Al₂GaP₂Sb (010) surface (space group Cm), 8.0 Å slab by HSE → calculated E_g 1.79 eV
AlPSSi, isolated sheet by WC (remark: doubtful) → CBM depth below vacuum 4.20 eV
Hf2TaSe4Te2 (space group P3m1) by rev-vdW-DF2 → electronic density of states near the Fermi level (within about 0.4 eV) 0.322 states/eV per atom
N₆YZr₅ (space group C2/m) by PET-OMat-S (machine-learned potential) → G_H 136.9 GPa, aggregate Young's modulus Y (VRH) 340.6 GPa, Poisson's ratio (Hill) 0.244, polycrystalline longitudinal sound velocity 7.612 km s⁻¹, shear sound speed (polycrystalline) 4.429 km s⁻¹, elastic-constant Debye temperature T_D 630.8 K
CoNi₂ (space group I4₁/amd) by GGA-PBEsol → shear sound speed (polycrystalline) 3.541 km s⁻¹, elastic-constant Debye temperature T_D 538.4 K
AgPt₅Rh₃ (space group Fmm2) by GGA-PBEsol → incompressibility 264 GPa
Co₂Ge₃O₈ (space group C2/m) by HSE12s → largest atomic spin magnetic moment 2.709 Bohr magnetons
Cd3S2Te (space group Imm2), (100) surface, 6.4 Å film by HISS+SOC → VBM depth below vacuum 6.39 eV